Calculated properties

When an antiparallel bilayer of PtS2 midway between AbC AcB and AbC BaC stacking (at -4% biaxial strain, sites lettered from the bottom, anions in capitals) is calculated with optB86b-vdW (remark: not checked against measurements; sensitive to the choice of valence shells), the energy relative to AbC AcB stacking is 18.40 meV per unit cell and the interlayer spacing between the facing atomic planes is 3.080 Å.